Task: estimate the r2SCAN result for a sheet of PtSSe (two layers, turned 180°, Se over Se) (remark: doubtful).
Answer: ionization energy 6.13 eV

Task: estimate the PET-OMat-S (machine-learned potential) result for orthorhombic TaVCN (space group Pmm2) (2/2 SL).
Answer: energy of formation -0.73 eV/atom

Q: What does r2SCAN give for orthorhombic hafnium silicate (space group Cmmm)?
A: The computed band gap is 2.34 eV.
When HfSiO4 (amorphous) is measured, the band gap is 6.0 eV.

Q: What does PET-OMat-S (machine-learned potential) give for AgNiPdSn (space group P3m1)?
A: The shear modulus (Hill average) is 14.74 GPa, the Young's modulus (Hill average) is 41.47 GPa, the elastic constant C11 is 88.27 GPa, the elastic constant C12 is 67.44 GPa, the elastic constant C13 is 56.02 GPa and the elastic constant C33 is 138.1 GPa.

Task: estimate the LDA result for an atomically thin sheet of InBiPBr (two monolayers stacked with a 180° twist, bismuth above bromine) (remark: doubtful).
Answer: work function 5.36 eV

Q: What does PBE+D3(BJ) give for a sheet of MoSeTe (two layers, parallel, Se over Te) (remark: doubtful)?
A: The electron affinity is 3.40 eV.

Q: What does PBEsol give for monoclinic ordered Ga0.5Al0.5As0.75Sb0.25 (space group C2)?
A: The mean electron mass is 0.07 m_e.

Q: What does PBE+D3(BJ) give for a sheet of BiSbSe3 (two layers, parallel, Se over Se) (remark: doubtful)?
A: The electron affinity is 4.97 eV.

Q: What does WC give for MnFeCo2 (space group Immm)?
A: The net moment is 2.10 μB/atom.

Task: estimate the PBE+D3(BJ) result for an atomically thin sheet of WSSe (remark: doubtful).
Answer: electron affinity 3.97 eV

Task: estimate the r2SCAN result for rhombohedral Bi2FeRuO6 (space group R3) (1/1 SL).
Answer: net moment 0.49 μB/atom

Q: What does rev-vdW-DF2 give for an atomically thin sheet of TiSSe?
A: The density of states within about 0.2 eV of the Fermi level is 0.235 states/eV per atom.

Task: estimate the optB88-vdW result for trigonal ordered Hf0.5Zr0.5STe0.5Se0.5 (space group P3m1) (4/4 SL) (remark: doubtful: it includes the strain energy of another functional's geometry).
Answer: energy of formation -1.46 eV/atom

Task: estimate the SCAN result for monoclinic Co4AgAuZn2 (space group P2/m) (1/1 SL).
Answer: computed band gap 0.00 eV

Q: What does PBE+D3(BJ) give for a sheet of SnSSe (two layers, parallel, S over Se)?
A: The binding energy of the two layers is 0.197 J/m².

Q: What does rev-vdW-DF2 give for tetragonal PbGeZn2O4 (space group P4mm) (2/2 SL)?
A: The hole mass (harmonic mean over directions) is 0.859 m_e.

Task: estimate the r2SCAN result for tetragonal ordered PbHf0.5Zr0.5O3 (space group P4mm) (1/1 SL) (remark: doubtful: it includes the strain energy of another functional's geometry).
Answer: energy of formation -2.82 eV/atom

Q: What does r2SCAN give for hexagonal CsTaS3 (space group P6_3mc)?
A: The volume is 28.8 Å³/atom.

Q: What does PBEsol give for trigonal ordered Cd0.5Zn0.5Te (space group P3m1)?
A: The volume is 31.1 Å³/atom.

Task: estimate the PBEsol result for an atomically thin sheet of hafnium ditelluride (two monolayers stacked with a 180° twist, tellurium above hafnium) (remark: doubtful).
Answer: work function 4.78 eV

Task: estimate the rev-vdW-DF2 result for an atomically thin sheet of vanadium ditelluride (two monolayers stacked with a 180° twist, tellurium above vanadium).
Answer: net moment 0.31 μB/atom

Task: estimate the PET-MAD-S 1.6 (machine-learned potential) result for tetragonal CoNiSi4 (space group P4/mmm) (1/1 SL).
Answer: volume 12.6 Å³/atom

Task: estimate the SCAN result for tetragonal Re3Ir (space group I4/mmm) (remark: doubtful: it includes the strain energy of another functional's geometry).
Answer: energy of formation -0.12 eV/atom

Q: What does PBE give for monoclinic SnPbSTe (space group Pm) (4/4 SL) (remark: doubtful: the gap is so narrow that the bands may be crossed or inverted)?
A: The computed band gap is 0.04 eV.